Calculated properties

When DyAlO3 [Pnma] is calculated with r2SCAN meta-GGA, the rms displacement at 298 K (O, a) is 0.066 Å, the rms displacement at 298 K (O, b) is 0.065 Å and the rms displacement at 298 K (O, c) is 0.066 Å.

When CoInTiS3 [P21/m] (at 300 K) is calculated with r2SCAN+rVV10, the median free path (heat carriers) is 4.1 nm, the median speed (heat carriers) is 1.8 km/s and the median lifetime (heat carriers) is 2.2 ps.